Simulation summary

orthorhombic TlKSe3 in Cmc2_1 by HSE06 → energy of formation -0.58 eV per atom
orthorhombic Rb2AsH in Cmcm by HSE06 → computed widest gap near the Fermi level 1.626 eV, computed gap between filled and empty levels 1.626 eV
Zn4S3Te in R3m, (11-20) surface, 7.8 Å film by HSE06 → surface energy 0.28 J/m²
BaOsFeO6 in P312, neutral F interstitial, 27-atom cell by r²SCAN (remark: doubtful) → largest shift of a host atom 0.877 Å
GaFe3N4 in P-43m by MACE-MPA-0 (machine-learned potential) → volume 10.4 Å³ per atom
trigonal TiCdTeO6(11-20) in P312, 5.2 Å thick film by HSEsol → computed band gap 3.63 eV
monoclinic PtNb4(110) in C2/m, 13.0 Å thick film by r²SCAN → work function 4.12 eV
In4GaP4Sb in Imm2, (100) surface, 8.4 Å film by HSE12s+SOC → computed smallest direct gap 1.195 eV